Simulation summary

Calculations on a Ge-for-Mg substitution in CdMg3Te4 (P-43m, cubic) (alloy with an ordered atomic arrangement) with r²SCAN+rVV10 with HSE06 band edges (remark: spin-orbit coupling matters here, and is left out; the host's gap may be too narrow) yield a transition level above valence band (+2/+1) of 0.68 eV, a transition level below conduction band (+2/+1) of 2.07 eV, a transition level above valence band (+1/0) of 1.14 eV and a transition level below conduction band (+1/0) of 1.62 eV.
Calculations on a Ga atom (with a share of the trapped electrons; neighbours O at 1.90, 1.96, 2.02 and 2.07 Å; nearest metal In at 2.71 Å; 4.5 Å from the defect) at interstitial H (charge -1; as a hydroxyl; nearest metals Ga at 2.3 Å, Ga at 2.4 Å, In at 2.6 Å, In at 2.8 Å and Ga at 3.0 Å) in amorphous InGaO_x (In/Ga = 2/1) with HSE06 ΔSCF on r²SCAN geometries (remark: not checked against measurements; a learned potential made the glass; it may ionize in a larger cell; metals trap two of the electrons, and in HSE06 such forms are almost never as stable as charge +1; includes a lasting rearrangement of the glass; without the cell's charged background, about 0.2 eV higher per unit of positive charge) yield a core-level Ga 2p binding-energy shift (relative to its element's mean in the defect-free film) of -0.45 eV.